gas-phase reaction AlMe2(OiPr) → AlMe(OiPr) + Me
functional: r2SCAN-D4//PBE0-D3(BJ)
remark: not checked against measurements
bond dissociation enthalpy (BDE) at 298 K: 319.2 kJ/mol

gas-phase reaction SiCl3(dmae) → SiCl3 + dmae, dmae: 2-dimethylaminoethoxo
functional: CCSD(T)//PBE0-D3(BJ)
remark: not checked against measurements
bond dissociation enthalpy (BDE) at 298 K: 505.0 kJ/mol

gas-phase reaction AlH2(SiH3) → AlH2 + SiH3
functional: ωB97M-V//PBE0-D3(BJ)
remark: not checked against measurements
bond dissociation enthalpy (BDE) at 298 K: 296.7 kJ/mol
free energy change ΔG for the reaction at 298 K, 1 bar: 258 kJ/mol
free energy change ΔG for the reaction at 500 K, 1 bar: 232 kJ/mol
free energy change ΔG for the reaction at 700 K, 1 bar: 206 kJ/mol

gas-phase reaction SnCl3 → SnCl2 + Cl
functional: CCSD(T)//PBE0-D3(BJ)
bond dissociation enthalpy (BDE) at 298 K: 165.5 kJ/mol

gas-phase reaction LaCl2(SH) → LaCl2 + SH
functional: ωB97M-V//PBE0-D3(BJ)
remark: not checked against measurements
bond dissociation enthalpy (BDE) at 298 K: 398.7 kJ/mol
free energy change ΔG for the reaction at 298 K, 1 bar: 360 kJ/mol
free energy change ΔG for the reaction at 500 K, 1 bar: 332 kJ/mol
free energy change ΔG for the reaction at 700 K, 1 bar: 305 kJ/mol

the gas-phase reaction Si(allyl)(OMe)3 → Si(OMe)3 + allyl
functional: CCSD(T)//PBE0-D3(BJ)
remark: not checked against measurements; the program warned about an electronic state
bond dissociation enthalpy (BDE) at 298 K: 341.1 kJ/mol

the gas-phase reaction ScCp2(NHtBu) → ScCp2 + NHtBu
functional: r2SCAN-D4//PBE0-D3(BJ)
remark: not checked against measurements
bond dissociation enthalpy (BDE) at 298 K: 335.8 kJ/mol

the gas-phase reaction MoCpMe(CO)3 → MoCp(CO)3 + Me
functional: ωB97M-V//PBE0-D3(BJ)
bond dissociation enthalpy (BDE) at 298 K: 193.4 kJ/mol
free energy change ΔG for the reaction at 298 K, 1 bar: 143 kJ/mol
free energy change ΔG for the reaction at 500 K, 1 bar: 108 kJ/mol
free energy change ΔG for the reaction at 700 K, 1 bar: 74 kJ/mol

gas-phase reaction IrI4 → IrI3 + I
functional: ωB97M(2)//PBE0-D3(BJ)
remark: not checked against measurements; a ground state's spin is unsure
bond dissociation enthalpy (BDE) at 298 K: 171.3 kJ/mol

the gas-phase reaction Sn(guan)2 → Sn(guan) + guan, guan: N,N'-diisopropyl-2-dimethylamidoguanidinato
functional: ωB97M-V//PBE0-D3(BJ)
remark: not checked against measurements
bond dissociation enthalpy (BDE) at 298 K: 301.0 kJ/mol
free energy change ΔG for the reaction at 298 K, 1 bar: 230 kJ/mol
free energy change ΔG for the reaction at 500 K, 1 bar: 180 kJ/mol
free energy change ΔG for the reaction at 700 K, 1 bar: 131 kJ/mol

gas-phase reaction In(NEt2)3 → In(NEt2)2 + NEt2
functional: r2SCAN-D4//PBE0-D3(BJ)
remark: not checked against measurements
bond dissociation enthalpy (BDE) at 298 K: 188.7 kJ/mol

gas-phase reaction Y(OEt)3 → Y(OEt)2 + OEt
functional: ωB97M-V//PBE0-D3(BJ)
remark: not checked against measurements
bond dissociation enthalpy (BDE) at 298 K: 458.9 kJ/mol
free energy change ΔG for the reaction at 298 K, 1 bar: 412 kJ/mol
free energy change ΔG for the reaction at 500 K, 1 bar: 376 kJ/mol
free energy change ΔG for the reaction at 700 K, 1 bar: 341 kJ/mol

gas-phase reaction GeH3(OH) → GeH3 + OH
functional: ωB97M(2)//PBE0-D3(BJ)
remark: not checked against measurements
bond dissociation enthalpy (BDE) at 298 K: 420.5 kJ/mol

the gas-phase reaction Bi(OH)2 → Bi(OH) + OH
functional: ωB97M(2)//PBE0-D3(BJ)
remark: not checked against measurements
bond dissociation enthalpy (BDE) at 298 K: 264.6 kJ/mol

the gas-phase reaction YF2 → YF + F
functional: r2SCAN-D4//PBE0-D3(BJ)
remark: not checked against measurements
bond dissociation enthalpy (BDE) at 298 K: 637.4 kJ/mol

gas-phase reaction RuO2 → RuO + O
functional: CCSD(T)//PBE0-D3(BJ)
remark: not checked against measurements; spin-orbit coupling is treated only roughly; a large T1 diagnostic
bond dissociation enthalpy (BDE) at 298 K: 532.2 kJ/mol